- (CH3)2NNH2/Mo(110) with 2.3 acac nm⁻² preadsorbed, 1.75 nm² cell, acac: acetylacetonate: RPBE//rev-vdW-DF2 (remark: the same calculation in rev-vdW-DF2 missed its lab check on clean surfaces; the layer has a lower arrangement that the search missed; the clean surface's cell may differ in width) change in adsorption energy from the clean surface (positive if weaker) 1.23 eV
- SiH3N(CH3)2* on Si-terminated C54-TiSi2(111) precovered by Cl* at 10.3 nm⁻², slab cell with a surface area of 1.36 nm²: rev-vdW-DF2 (remark: this method missed its lab check on clean surfaces; the surface itself rearranges; the layer rearranges into a lower form than its reference; it may split as it lands; an adsorbed state may be short-lived; the layer has a lower arrangement that the search missed; may include a further rebuilding of the surface; it binds differently on the clean surface) change in adsorption energy from the clean surface (positive if weaker) 0.53 eV
- CHOH/Ir(211) with 1.6 acac nm⁻² preadsorbed, 1.82 nm² cell, acac: acetylacetonate: RPBE//rev-vdW-DF2 (remark: the same calculation in rev-vdW-DF2 missed its lab check on clean surfaces; the layer has a lower arrangement that the search missed; the search may have missed a lower arrangement of the layer; the clean surface's cell may differ in width) change in adsorption energy from the clean surface (positive if weaker) 0.03 eV
- C2H5 adsorbed on Ru(0001) precovered with 0.6 cymene per nm², 1.59 nm² cell, cymene: p-cymene: rev-vdW-DF2 (remark: this method missed its lab check on clean surfaces; the clean surface's cell may differ in width) change in adsorption energy from the clean surface (positive if weaker) 0.08 eV